{"compound": "α-cristobalite SiO2(101) with 4.9 single silanols per nm²", "system": "band of the Si-O stretch of OH bonded to Hf and Si (one mode per cell) at the reacting site before the step O-HfI3* + H → O-HfI2* + HI (earlier: HfI4 binds at O-H and loses I as HI), 1.6 nm² cell", "method": "r2SCAN+rVV10", "remark": "such values missed their lab check in r2SCAN+rVV10; less sure, as it couples to atoms that were held", "harmonic vibrational frequency [cm-1]": 817, "harmonic frequency with H replaced by D [cm-1]": 803}